DFT-PBEsol gives a tin-for-gallium substitution in MnCu₂Ga (P4/mmm, no. 123) (1 in 8) a ΔE_sub of 0.57 eV.
DFT-PBEsol gives a phosphorus-for-nitrogen substitution (next to 3 Hf and 3 Zr) in Hf₃ZrC₃N (Cm, no. 8) (1 in 6) (remark: doubtful: it relaxed to a cell whose proportions differ from the given one's by over 8%) an average DOS within approximately ±0.4 eV of the Fermi level of 0.172 states/eV per atom.
DFT-r2SCAN predicts that S substituting for C (site 3 of 3) in Ti8C5 (R-3m) (1 in 10) has a cell parameter a of 6.182 Å, a unit-cell parameter c of 14.92 Å, a mean distance between the dopant and its 6 nearest neighbours of 2.277 Å and a per-atom volume change ΔV/V0 of 2.629 %.
MACE-MPA-0 (machine-learned potential) gives a manganese-for-chromium substitution in Y₂CrMoCSi₂ (Cm, no. 8) (1 in 4) a ΔE_sub of -0.20 eV.